Computed values

| compound | space group | case | theory | result |
|---|---|---|---|---|
| BiAl2S4 | P4/nnc | (110) surface | r2SCAN | surface energy 0.35 J/m² |
| O48PdRh8Sr7Te8 | C2, No. 5 | - | r2SCAN | bulk modulus 103 GPa |
| GeMg2N4Sn | Pmn21, No. 31 | interstitial Cu atom (Cu_i) | the study of a defect (r2SCAN, against HSE06's band edges) | defect's formation energy in mid-gap, under the growth that favours it 2.72 eV; interstitial's formation energy in mid-gap, from its element 2.72 eV |
| CsLaMnSe3 | Cmcm, No. 63 | - | r2SCAN | volume 34.0 Å³ per atom |
| MgO4Te | P2/c, No. 13 | - | r2SCAN | energy of a vacancy of O in a face 1.40 eV |
| alpha-B | - | - | the study of doping limits (r2SCAN, against HSE06's band edges) | p-type doping limit above the valence-band top -1.08 eV; n-type doping limit below the conduction-band bottom -0.36 eV; lower doping limit -1.08 eV |
| MoRu7 | P-6m2, No. 187 | - | MS2 | formation energy -0.04 eV per atom |
| Gd3Ni2Si2N3 | I4/mmm | - | r2SCAN | volume 14.2 Å³ per atom |